DFT results

Within r2SCAN, Ni3 Sb2 Te2 (space group C2/m) is found to have a resistivity times mean free path along worst axis of 25.6 ×10⁻¹⁶ Ω m².